crystal; space group; system; method; electron affinity [eV]
RhAsTe; #14; (010) surface, 12.3-Å-thick slab; r2SCAN; 4.78
ordered Mg0.25Cd0.75S0.25Te0.75; #156; (11-20) surface, 4.5-Å-thick slab; r2SCAN; 3.04
In2GaP2As; I-4m2; (100) surface, 4.1 Å film; PBEsol; 3.93
Cd3S2Se; #43; (010) surface, 18.8-Å-thick slab; PBEsol; 4.70
Ga2PBi; #122; (110) surface, 8.3-Å-thick slab; r2SCAN; 3.77
ScBi3O6; #14; (010) surface, 9.2-Å-thick slab; r²SCAN+rVV10; 3.02
BaCrO4; #141; (100) surface, 7.8-Å-thick slab; r2SCAN; 4.31
CdSnSb2; I-42d; (110) surface, 13.8 Å film; LDA; 4.46
TeO3; C2/m; sheet, 3 layers; optB88-vdW; 6.76
BaSr2Sc2O6; #139; (101) surface, 12.0-Å-thick slab; r2SCAN; 1.61
Ba2MgAsSb; -; (100) thin film, thickness: approx. 10 Å, indexing: ordered cell, substitution: Sr for outermost Ba; LDA; 3.19
AsSe2; #12; free-standing 2D crystal, 1-layer-thick film; rVV10; 4.35
RbCaCO3F; #187; (11-20) surface, 10.2-Å-thick slab; HSE12; 1.11
CuInO3; #160; (11-20) surface, 6.8-Å-thick slab; r2SCAN; 5.59
PbSn2SSe2; #139; (110) surface, 5.9-Å-thick slab; r2SCAN; 2.97
GeRhTe3; #148; free-standing 2D crystal, 1-layer-thick film; LDA; 4.56
Cd2HgTe3; -; (100) thin film, t_film ≈ 14 Å, surface ∥ parent {11-20}_hex, Se replacing the outermost Te; HSE06; 4.17
RbGeO6I; #149; (11-20) surface, 5.1-Å-thick slab; HSE06; 3.78
BeP2; #92; (001) surface, 17.0-Å-thick slab; HSE06; 3.82
BeSnSb2; #122; (110) surface, 19.2-Å-thick slab; r2SCAN; 4.54
MgAgInSe3; #8; (010) surface, 8.5-Å-thick slab; HSE12s; 3.98
TlCdBr3; Pnma; (001) surface, 22.8 Å film; r2SCAN; 3.21
TeS2; #5; free-standing 2D crystal, 2-layer slab; rev-vdW-DF2; 4.23
Cs3BAs2; #15; (110) surface, 20.2-Å-thick slab; EV93; 1.44